Calculated properties

| crystal | symmetry | case | method | result |
|---|---|---|---|---|
| ZnGeAsP | Cc | temperature: 300 | r²SCAN | highest principal lattice thermal conductivity (LTC) at 300 K from an r2SCAN phonon BTE calculation 23.76 W/mK; directionally averaged lattice thermal conductivity κl at 300 K for a monoisotopic composition (Peierls–Boltzmann equation, r2SCAN) 22.89 W/mK; 4ph scattering rate Γ_4ph normalised by the total rate for heat-carrying modes at 300 K (BTE with r2SCAN force constants) 7.0 %; thermal-conductivity-weighted median phonon mean free path at 300 K from r2SCAN BTE calculations 246.1 nm; a-axis lattice thermal conductivity at 300 K (r2SCAN, phonon BTE) 21.99 W/mK; r2SCAN lattice thermal conductivity κL in the b direction at 300 K from the phonon Boltzmann equation 20.92 W/mK |
| Ca3IrO6 | R-3 | - | Boltzmann equation in r2SCAN | coherence fraction κC/(κP + κC) at 300 K from r2SCAN BTE calculations 5.00 %; r2SCAN average phonon linewidth-to-frequency ratio at 300 K 1.5 % |
| CuZn2GaTe4 | I-42m | - | HSEsol | calculated lowest direct bandgap 1.74 eV; calculated E_gap with SO coupling 1.47 eV; D_calc 5.89 g/cc; signed distance to the hull of all other phases (positive above) 3 meV/atom |
| Li2SnSe3 | Cc | - | strained cells' stresses (r2SCAN) | longitudinal modulus used as AMSET input 45 GPa |